bare W(110) slab, reaction Hf(NMe2)4 → C8H23HfN4* + H* (by C-H scission; Hf(NMe2)4 = tetrakis(dimethylamido)hafnium) at a full inhibitor layer of butanethiol (bound by BuSH → C4H9S* + ½ H2; 6.1 per nm²), surface cell area 1.48 nm², p = 10 Pa | transition-state theory on optB88-vdW//r2SCAN+rVV10 (remark: not checked against measurements; from a constrained structure, not a true saddle; the final products' energy is unknown; with estimated vibrations) | log10(net TOF / s⁻¹) at 150 °C, without competing reactions -84.8 | log10(net TOF / s⁻¹) at 250 °C, without competing reactions -69.9 | log10(net TOF / s⁻¹) at 350 °C, without competing reactions -59.7
Si0.5Ge0.5(100) carrying OH on the Si and H on the Ge of each dimer, alternately on either side of the row, tricarbonyl(trimethylenemethane)ruthenium adsorbed on a full inhibitor layer of (dimethylamino)trimethylsilane (bound by SiMe3(NMe2) + H* → SiC3H9* + C2H7N; 3.3 per nm²), surface cell area 1.22 nm², p = 10 Pa | transition-state theory on optB88-vdW//r2SCAN+rVV10 (remark: not checked against measurements; one random arrangement of the alloy; with estimated vibrations) | log10(θ) at adsorption-desorption equilibrium for the intact molecule, 250 °C, reactions ignored -8.5
amorphous WO3 with 4.1 OH per nm² (a model of tungsten's native oxide), carrying the product of O-H* + Ru(cymene)(chd) → O-Ru(chd)(cymene·H)*, reaction Ru(chd)(cymene·H)* + H2 → RuH(chd)* + cymene·H2 (with further changes of bonds), 1.46 nm² cell, gas at 10 Pa | transition-state theory on HSE06-D3(BJ)//r2SCAN+rVV10 (remark: not checked against measurements; one patch of a glass that a learned potential made; other bonds change too) | E_a for desorption of the gaseous product (Arrhenius, 250 °C) 1.54 eV | base-10 logarithm of the product desorption rate constant in s⁻¹ at 250 °C 4.8
pair of bare Ru(0001) and, as its reference, amorphous SiO2 with 4.1 OH/nm², initial uptake of hydridodimethylaluminium with no inhibitor, at 10 Pa precursor | transition-state theory on r2SCAN+rVV10 (no better than guessing on published processes) (remark: this method missed its lab check on sticking probabilities; first steps on ideal surfaces, not a film's selectivity; one patch of a glass that a learned potential made; the slab has a lower form; this approach missed its lab check on selectivity; uptake on Ru(0001) may be too high) | log10[uptake rate on Ru(0001) / uptake rate on SiO2] at 150 °C 0.0 | log10[uptake rate on Ru(0001) / uptake rate on SiO2] at 250 °C 0.0 | log10[uptake rate on Ru(0001) / uptake rate on SiO2] at 350 °C 0.0
amorphous MoO3 with a surface OH density of 4.1 per nm², a proxy for native molybdenum oxide, with the product of O-H* + MoO2Br2 → O-MoO2Br* + HBr in place, reaction MoO2Br* + H2 → MoHO2* + HBr, surface cell area 1.46 nm², p = 10 Pa | transition-state theory on HSE06-D3(BJ)//r2SCAN+rVV10 (remark: not checked against measurements; one patch of a glass that a learned potential made; the precursor's own reaction is doubtful) | Arrhenius parameter E_a for the rate constant from the adsorbed state at 250 °C 1.22 eV | common logarithm of the forward reaction rate coefficient (per second, from the adsorbed state) at 250 °C -2.3 | log10(k_−1/s⁻¹) for the reverse step at 250 °C 9.8 | E_a for desorption of the gaseous product (Arrhenius, 250 °C) 0.27 eV | base-10 logarithm of the product desorption rate constant in s⁻¹ at 250 °C 12.2 | log10 of the reactive sticking coefficient at 250 °C -14.3
β-Si3N4(0001) slab with coverages of 6.0 nm⁻² for Si-H and 6.0 nm⁻² for NH, reaction Si-H* + MoCl5 → Si-Cl* + MoHCl4, A = 1.50 nm² per cell | rev-vdW-DF2//r2SCAN+rVV10 (remark: r2SCAN+rVV10 missed its lab check on barriers; includes a rearrangement of the surface; the adsorbed molecule has a nearly broken bond) | activation energy E_a referenced to the adsorbed state 0.83 eV
bare Ru(0001) slab, reaction [C2H5S]* + Hf(NMe2)4 → NMe2* + [C2H5S]Hf(NMe2)3 (Hf(NMe2)4 = tetrakis(dimethylamido)hafnium) at a full inhibitor layer of diethyl disulfide (bound by Et2S2 → 2 C2H5S*; 2.5 per nm²), less one molecule per cell,, A = 1.57 nm² per cell | rev-vdW-DF2//r2SCAN+rVV10 (remark: not checked against measurements; an unconfirmed saddle) | apparent activation energy relative to the separated reactants 0.03 eV | activation energy E_a referenced to the adsorbed state 0.89 eV
α-cristobalite SiO2(101) surface with 4.9 Cl atoms per nm², bis(cyclopentadienyl)ruthenium adsorbed, surface cell area 1.63 nm², p = 10 Pa | transition-state theory on rev-vdW-DF2//r2SCAN+rVV10 (remark: not checked against measurements) | log10(θ) at adsorption-desorption equilibrium for the intact molecule, 250 °C, reactions ignored -9.1
hydroxylated m-HfO2(-111) (2.3 terminal OH/nm², 2.3 bridging OH/nm²), reaction MoO2Cl2 → MoO2Cl* + Cl* at a full inhibitor layer of (dimethylamino)trimethylsilane (bound by SiMe3(NMe2) + H* → SiC3H9* + C2H7N; 3.1 per nm²), surface cell area 1.31 nm², p = 10 Pa | transition-state theory on ωB97M-V//r2SCAN+rVV10 (remark: not checked against measurements; from a constrained structure, not a true saddle; in the adsorbed product the ligand only bridges to the surface; the top may be a constrained point on the way into the layer; the top of the way in, as none of the reaction's own was located; with estimated vibrations) | log10(k_−1/s⁻¹) for the reverse step at 400 °C 3.2
bare Pt(111) slab, reaction Ru(tmm)(CO)3 → Ru(tmm)(CO)2* + CO* (Ru(tmm)(CO)3 = tricarbonyl(trimethylenemethane)ruthenium) at a full inhibitor layer of acetic acid (bound by AcOH → C2H3O2* + ½ H2; 7.2 per nm²), A = 1.67 nm² per cell | optB88-vdW//r2SCAN+rVV10 (remark: not checked against measurements; from a constrained structure, not a true saddle; the inhibitors move aside, over an unknown barrier) | apparent activation energy relative to the separated reactants 3.24 eV | activation energy E_a referenced to the adsorbed state 3.68 eV | ΔE‡ shift of the TS level by the inhibitor (inhibited − uninhibited, best site on each) 6.27 eV
a-Al2O3 with an OH site density of 7.2 sites/nm², reaction Mo(CO)6 → Mo(CO)5* + CO at a full inhibitor layer of trimethoxy(phenyl)silane (bound by SiPh(OMe)3 + H* → SiC8H11O2* + CH4O; 1.8 per nm²), less one molecule per cell,, surface cell area 1.11 nm², p = 10 Pa | transition-state theory on r2SCAN+rVV10 (remark: not checked against measurements; one patch of a glass that a learned potential made; the slab has a lower form; with estimated vibrations) | Arrhenius parameter E_a for the rate constant from the adsorbed state at 250 °C 1.20 eV | log10 of the attempt frequency for reaction from the adsorbed state in s⁻¹ at 250 °C 13.1 | common logarithm of the forward reaction rate coefficient (per second, from the adsorbed state) at 250 °C 1.6 | log10(k_−1/s⁻¹) for the reverse step at 250 °C 7.4 | log10 of the reactive sticking coefficient at 250 °C -8.6
clean c-TaN(100), distorted, reaction Mo(PhEt)2 → C16H19Mo* + H* (by C-H scission, with the H going to the surface's N; Mo(PhEt)2 = bis(ethylbenzene)molybdenum), A = 1.54 nm² per cell | RPBE//r2SCAN+rVV10 (remark: not checked against measurements; a structure isn't fully relaxed; its electronic state is in doubt; the ideal slab's distortion is peculiar to this cell) | adsorbed-product state energy with respect to the isolated reactants 1.13 eV